Calculated properties

PBEsol predicts that face-centered cubic nickel has a net magnetization of 0.64 μB per atom. In the lab, it shows a saturation moment per atom of 0.6 μB (fcc).
PET-OMat-S (machine-learned potential) gives the neutral point defect V_{P} (next to 3 Al and 1 Ga) in ordered Ga0.2Al0.8P (#44) (30 atoms per supercell, pure elements as reference) an energy of formation of 3.67 eV.